First-principles data

Compound  Symmetry  Case  Method  Remark  Result
monoclinic Pb3SSeTe(100) surface  C2/m  19.5 Å film  HISS  -  electron affinity 3.87 eV
KGaSe$_{2}$  C2/c  -  PBEsol  -  lattice constant a 8.308 Å; lattice constant b 10.47 Å; lattice constant c 6.279 Å; density 3.801 g/cm³; mean distance to the nearest neighbour 2.656 Å; β of the conventional cell 121.4 °
(100)-oriented LaPd$_{2}$Sn$_{2}$ surface  C2/m  8.4 Å slab  PBEsol  -  density of states within about 0.2 eV of the Fermi level 0.819 states/eV per atom
MgTaIr2  P4/mmm  (110) surface, 8.5 Å film  LDA  doubtful: it includes the strain energy of another functional's geometry  surface energy 2.74 J/m²
L12 Pt3Sn  Pm-3m  Cr substituting for Sn, 1 in 8  PBEsol  -  density of states within about 0.4 eV of the Fermi level 0.521 states/eV per atom; spin polarisation near the Fermi level 26.34 %; net spin moment of the cell 3.189 μB; largest spin moment on one atom 2.937 μB
epsilon-iron monosilicide  -  In atom occupying a Si lattice site (In$_{Si}$), site fraction 1/16  OFR2  doubtful: the moment doesn't fit the electron count, so bands are partly filled on this k-mesh  net spin moment of the cell 14.09 μB; largest spin moment on one atom 1.161 μB
ordered Sn$_{0.5}$Ge$_{0.125}$Si$_{0.375}$  Amm2  neutral F in an interstitial position (F$_{i}$), 32-atom supercell, elemental reference states  PBEsol  -  formation energy -2.36 eV
Nb$_{7}$ReRh$_{8}$  Fmmm  two solute atoms near each other  HSE06  -  density of states within about 0.4 eV of the Fermi level 0.613 states/eV per atom
Mg8Ag6Sn  R-3  (11-20) surface, 8.0 Å film  LDA  doubtful: it includes the strain energy of another functional's geometry  surface energy 0.97 J/m²
Rb$_{2}$MnSe$_{2}$  Ibam  Na atom occupying a Rb lattice site (Na$_{Rb}$), site fraction 1/12  r2SCAN  not the ground state  substitution energy 0.59 eV
K$_{2}$ZnTe$_{2}$  C2/c  neutral vacancy on the Te sublattice (V$_{Te}$), 30 atoms/cell  r2SCAN  -  mean outward shift of the defect site's first shell of neighbours -0.418 Å; largest shift of a host atom 0.533 Å
HfPd2Au  P4/mmm  (110) surface, 9.7 Å film  HSE06  -  density of states within about 0.2 eV of the Fermi level 0.341 states/eV per atom
ordered Ba$_{2}$Ga$_{3}$Al$_{4}$Si$_{0.5}$Ge$_{0.5}$  I$\bar{4}$2m  -  MACE-MPA-0 (machine-learned potential)  -  volume 23.1 Å³ per atom
BaVS3  Cmc21  -  r2SCAN  doubtful: this method may have relaxed the cell to another structure than the given one  largest spin moment on one atom 0.969 μB
wolframite-type scandium tantalate  P2/c  vanadium atom occupying a Sc lattice site, site fraction 1/4  r2SCAN+D3(BJ)  doubtful  theoretical widest gap near the Fermi level 2.032 eV
HgZn4S2Te3  R3m  neutral Te-on-Hg antisite, 40-atom cell, from the pure elements  r2SCAN+D4  -  formation energy 1.93 eV